First-principles data

Calculations on Sn$_4$SiGe$_3$ (Cm, no. 8) with HSE06 hybrid DFT yield a ΔE$_{mix}$ vs. P$\bar{6}$m2 SnGe and P$\bar{6}$m2 SnSi of 2.915 meV atom⁻¹.